| compound | case | method | remark | Re 4f7/2 binding energy (referenced to the Fermi level, calibrated to one measured line) [eV] | ΔEB(Re 4f7/2) relative to the substrate line [eV] |
|---|---|---|---|---|---|
| bare Re(0001) | surface Re atom (bonded to 9 Re, and to C and Si of the adsorbate; 0.1 Å above the adsorbate-free surface's top heavy atom) beside the adsorbed product of the step SiMe3(NMe2) → SiMe3* + NMe2*, coverage 0.95 per nm² | PBEsol ΔSCF on r2SCAN+rVV10 geometries | its lab check passed, but had no case like this; the product may have lower forms | 40.42 | -0.02 |